PBEsol ΔSCF on r2SCAN geometries gives Sn at the In position complexed with Al at the Ga position (SnIn–AlGa) in InGaZnO$_4$ (P2/m) (Ga and Zn ordered in rows, charge +1, on the In site with 6 O at 2.17 to 2.23 Å, atom: Al with 5 O at 1.80 to 2.05 Å, part of the defect) (remark: such values missed their lab check, which had only other elements) a core-level Al 2p binding-energy shift (relative to Al on Ga's site at charge 0) of 0.31 eV.
PBE0-D3(BJ)//ωB97X-D3(BJ) predicts that the reaction Al(CH$_3$)$_3$(g) + SiH$_4$(g) → Al(SiH$_3$)(CH$_3$)$_2$(g) + CH$_4$(g) (remark: not checked against measurements) has a reaction enthalpy at 298 K of -13.1 kJ/mol.
r2SCAN+rVV10 predicts that a gain peak (mostly the antisymmetric C-H stretch of CH3 bonded to Si) in the infrared difference spectrum (after less before, reacting groups only, field normal to the surface, 20 cm-1 line width) of the step SiH3CH3(g) → SiH2CH3* + H* (at neighbouring atoms of two dimers in one row (bare Si and bare Ge)) on clean Si(001)-2×1 (2.4 nm² cell) (remark: not checked against measurements; this method's intensities are noisy on Si and Ge, and weak ones by twofold or more; the product may have lower forms) has an infrared intensity gained (per cell, as that of one line of the same height) of 3.0 km/mol.
rev-vdW-DF2 gives SiH$_3$F adsorbed on Si-terminated MnP-type RhSi(011) (axes b < a < c) (remark: some starts fell apart, so it may be short-lived) a zero-point energy change on adsorption of -0.01 eV, a net Bader charge on the adsorbate of -0.11 e, a work function change on adsorption (one adsorbate per 1.58 nm²) of -0.05 eV and a highest harmonic wavenumber of the adsorbate of 2163 cm-1.
r2SCAN+rVV10 gives the reaction In* + F* + SiH4(g) → InH* + SiH3F(g) at a top In atom (originally bonded to 6 F) on InF$_3$ (01$\bar{1}$2) surface (in-plane supercell area: 1.17 nm2) (remark: not checked against measurements; a state may be metastable) a reaction energy of the ligand's uptake of 0.18 eV.
harmonic transition-state theory on rev-vdW-DF2 predicts that CH$_3$C(N)CHO* + O* -> CH$_3$C(N)CO* + OH* on Cu (111) (remark: this method missed its lab check on barriers) has a log10 of the forward rate constant in s⁻¹ (200 °C, per site at unit coverages) of 3.6, a log10 of the forward rate constant in s⁻¹ (300 °C, per site at unit coverages) of 5.5, a log10 of the forward rate constant in s⁻¹ (400 °C, per site at unit coverages) of 6.8 and a log10 of the backward rate constant in s⁻¹ (300 °C, per site at unit coverages) of 5.1.
ωB97M-V//ωB97X-D3(BJ) predicts that the gas-phase dissociative electron attachment e⁻ + TeH(tBu) → TeH⁻ + tBu (remark: not checked against measurements) has a thermochemical threshold energy at 0 K of -0.02 eV.
harmonic transition-state theory on rev-vdW-DF2 gives *CH$_3$C(O)O → *CH$_2$C(O)O + *H over Mo(111) (remark: this method missed its lab check on barriers) a log10 of the forward rate constant in s⁻¹ (200 °C) of 4.5, a log10 of the forward rate constant in s⁻¹ (300 °C) of 5.8, a log10 of the forward rate constant in s⁻¹ (400 °C) of 6.7 and a log10 of the backward rate constant in s⁻¹ (300 °C, per site at unit coverages) of 2.3.